Simulation summary

According to r2SCAN with spin–orbit coupling, holes in Nb2Rh2InSb [No. 122] (remark: The undoped crystal's own electrons and holes change the coefficient by 10 μV/K or more up to 10¹⁸ per cm³ at 600 K and up to 10¹⁹ at 900 K, and the second set's often at heavier doping and lower temperature too. Those values hang on the gap, and on giving electrons and holes the same relaxation time. HSE06 gives these bands a gap of 0.82 eV) has a Seebeck coefficient α for a doping density of 1e+18/cm³ at 300 K of 398 μV K⁻¹, a Seebeck coefficient α for a doping density of 1e+19/cm³ at 300 K of 218 μV K⁻¹, a Seebeck coefficient α for a doping density of 1e+20/cm³ at 300 K of 98 μV K⁻¹ and a Seebeck coefficient α for a doping density of 1e+21/cm³ at 300 K of 34 μV K⁻¹. According to HSE06 with spin–orbit coupling, BaYAgTeSe2 [No. 63] has an intrinsic S at T = 900 K (DOS scattering model) of 105 μV K⁻¹. According to DFT (r2SCAN), orthorhombic SrHfO3 [No. 62] (absolute temperature 600 K) has a phonon thermal conductivity (κph) of 2.5 W m⁻¹ K⁻¹, an isotopically pure lattice thermal conductivity of 2.5 W m⁻¹ K⁻¹, a phonon thermal conductivity κph in grains of size 100 nm of 2.2 W m⁻¹ K⁻¹, a phononic thermal diffusivity of 0.87 mm²/s, a volumetric heat capacity at constant volume of 2.86 MJ/(m³ K) and a heat-capacity-weighted anharmonic linewidth (% of frequency) of 6.2. At the DFT (r2SCAN) level, C15b MgCu4Sn shows a Drude plasma frequency of 4.3 eV, a ⟨v_F²⟩^(1/2) of 0.83 ×10⁶ m/s, a density of states at the Fermi level for both spins of 0.14 per eV per atom, an EPC constant λ of 0.15, a transport electron-phonon coupling constant of 0.15 and a median phonon energy weighted by α_tr²F(ω)/ω of 12 meV. At the r2SCAN+U+rVV10 and HSE06 level, NH4FePO4·H2O [No. 7] (remark: signs depend on the cell's orientation) shows a piezoelectric stress constant (e31) of -0.19 C m⁻², a piezoelectric stress constant (e32) of 0.18 C m⁻², a piezoelectric stress constant (e33) of -0.36 C m⁻² and a piezoelectric stress constant (e35) of 0.02 C m⁻². At the r2SCAN+rVV10 level, CoCrS2 [P-4m2] (at 300 K) (remark: metallic, and in good metals electrons carry most of the heat; the lattice part leaves out scattering by electrons, so may be too high) shows an a-axis lattice thermal conductivity of 34 W m⁻¹ K⁻¹, a κ_lat (b axis) of 34 W m⁻¹ K⁻¹ and a c-axis phonon thermal conductivity kph of 3.1 W m⁻¹ K⁻¹. According to DFT (r2SCAN), Ga4TiO8 [C2/m] (at 600 K) has a 50% thermal conductivity accumulation frequency at 100 nm grain size of 113 cm⁻¹ and a 90% thermal conductivity accumulation frequency at 100 nm grain size of 290 cm⁻¹. According to r2SCAN+U, ZnV2O4 [I41/a] (at 600 K) has a median phonon mean free path for heat conduction of 63 nm, a median heat-carrier speed of 3.6 km/s and a median lifetime of the phonons responsible for heat conduction of 15 ps. At the DFT (r2SCAN) level, La6Al2GeS14 [No. 143] shows an rms atomic displacement of lanthanum per Cartesian direction at 0 K of 0.037 angstrom, an rms atomic displacement of aluminum per Cartesian direction at 0 K of 0.053 angstrom, an rms atomic displacement of germanium per Cartesian direction at 0 K of 0.041 angstrom and an rms atomic displacement of sulfur per Cartesian direction at 0 K of 0.053 angstrom. At the DFT (r2SCAN) level, BaAl2Si3O4N4 [No. 36] shows a calculated bandgap of 4.03 eV. At the r2SCAN+rVV10 level, GeTeSe [No. 12] shows a phonon contribution to the Helmholtz free energy (T = 50 K) of 23 meV atom⁻¹, a phonon contribution to the Helmholtz free energy (T = 100 K) of 15 meV atom⁻¹, a phonon contribution to the Helmholtz free energy (T = 200 K) of -12 meV atom⁻¹, a phonon contribution to the Helmholtz free energy (T = 298 K) of -51 meV atom⁻¹, a phonon contribution to the Helmholtz free energy (T = 600 K) of -214 meV atom⁻¹ and a phonon contribution to the Helmholtz free energy (T = 1000 K) of -490 meV atom⁻¹. At the DFT (r2SCAN) level, ZnInAlO4 [No. 63] (absolute temperature 300 K) shows a phonon thermal conductivity (κph) of 17 W m⁻¹ K⁻¹, an isotopically pure lattice thermal conductivity of 17 W m⁻¹ K⁻¹, a phonon thermal conductivity κph in grains of size 100 nm of 8.7 W m⁻¹ K⁻¹, a phononic thermal diffusivity of 6.4 mm²/s, a volumetric heat capacity at constant volume of 2.67 MJ/(m³ K) and a heat-capacity-weighted anharmonic linewidth (% of frequency) of 1.5.